| Formula | Symmetry | Theory | Remark | Result |
|---|---|---|---|---|
| Fe9Se8 | Fm-3m | PBEsol | doubtful | density of states within about 0.4 eV of the Fermi level 0.891 states/eV per atom; spin polarisation near the Fermi level -50.92 %; largest spin moment on one atom 1.883 μB |
| Mg3Hg3S2Te4 | P3m1 | sX-LDA | - | computed band gap 0.00 eV |